According to ωB97M-V//ωB97X-D3(BJ), the gas-phase dissociative ionization e⁻ + ZrCpCl3 → ZrCl3 + Cp⁺ + 2 e⁻ (remark: not checked against measurements) has a thermochemical threshold energy at 0 K of 12.54 eV.
According to PBE0-D3(BJ)//ωB97X-D3(BJ), the gas-phase dissociative ionization e⁻ + GeH3(NEtMe) → GeH3⁺ + NEtMe + 2 e⁻ (remark: not checked against measurements) has a thermochemical threshold energy at 0 K of 10.84 eV.
At the B2GP-PLYP-D3(BJ)//ωB97X-D3(BJ) level, the gas-phase ion-pair formation e⁻ + ZnMe(OH) → ZnMe⁺ + OH⁻ + e⁻ (remark: not checked against measurements) shows a thermochemical threshold energy at 0 K of 9.85 eV.
According to CCSD(T)//ωB97X-D3(BJ), the gas-phase dissociative ionization e⁻ + Al(SiH3) → Al⁺ + SiH3 + 2 e⁻ (remark: not checked against measurements) has a thermochemical threshold energy at 0 K of 8.39 eV.
According to ωB97M-V//ωB97X-D3(BJ), the dissociative attachment process e + CF3NO → O⁻ + CF3N in the gas phase (parent molecule: trifluoronitrosomethane) (remark: not checked against measurements) has a thermochemical threshold energy at 0 K of 3.58 eV.
According to B2GP-PLYP-D3(BJ)//ωB97X-D3(BJ), the gas-phase dissociative ionization e⁻ + ZnEt(NCO) → ZnEt⁺ + NCO + 2 e⁻ (remark: not checked against measurements) has a thermochemical threshold energy at 0 K of 11.59 eV.
At the r²SCAN-D4//ωB97X-D3(BJ) level, the gas-phase dissociative electron attachment e⁻ + FeF(CO)4 → Fe(CO)4 + F⁻ (remark: not checked against measurements; a ground state's spin is unsure) shows a thermochemical threshold energy at 0 K of 0.47 eV.
According to r²SCAN-D4//ωB97X-D3(BJ), the gas-phase dissociative ionization e⁻ + HfCl2Br2 → HfCl2Br⁺ + Br + 2 e⁻ (remark: not checked against measurements) has a thermochemical threshold energy at 0 K of 12.28 eV.
At the PBE0-D3(BJ)//ωB97X-D3(BJ) level, the gas-phase dissociative ionization e⁻ + Ru(CO)4(N2) → Ru(CO)3(N2)⁺ + CO + 2 e⁻ (remark: not checked against measurements) shows a thermochemical threshold energy at 0 K of 8.62 eV.
At the ωB97M-V//ωB97X-D3(BJ) level, the gas-phase dissociative electron attachment e⁻ + Ru(C4H6)(CO)3 → Ru(CO)3⁻ + 1,3-C4H6 (ligand: butadiene) (remark: not checked against measurements) shows a thermochemical threshold energy at 0 K of 1.19 eV.
According to ωB97M-V//ωB97X-D3(BJ), the gas-phase dissociative electron attachment e⁻ + GeCl2(NMe2)2 → GeCl2(NMe2)⁻ + NMe2 (remark: not checked against measurements) has a thermochemical threshold energy at 0 K of -0.10 eV.
According to PBE0-D3(BJ)//ωB97X-D3(BJ), the electron-induced dipolar dissociation of gaseous GaH2Cl into H⁻ and GaHCl⁺ (remark: not checked against measurements) has a thermochemical threshold energy at 0 K of 10.16 eV.
At the PBE0-D3(BJ)//ωB97X-D3(BJ) level, the gas-phase ion-pair formation e⁻ + AlCl(SMe) → Al(SMe)⁺ + Cl⁻ + e⁻ (remark: not checked against measurements) shows a thermochemical threshold energy at 0 K of 8.03 eV.
At the PBE0-D3(BJ)//ωB97X-D3(BJ) level, the electron-induced heterolytic cleavage BOBr → BO⁻ + Br⁺ in the gas phase (remark: not checked against measurements) shows a thermochemical threshold energy at 0 K of 13.75 eV.
According to PBE0-D3(BJ)//ωB97X-D3(BJ), the electron-induced dipolar dissociation of gaseous SiHFCl into F⁻ and SiHCl⁺ (remark: not checked against measurements) has a thermochemical threshold energy at 0 K of 10.92 eV.
According to CCSD(T)//ωB97X-D3(BJ), electron-induced dipolar dissociation (DD) of an isolated In(NCO) molecule into In⁺ and [NCO]⁻ (remark: not checked against measurements) has a thermochemical threshold energy at 0 K of 6.37 eV.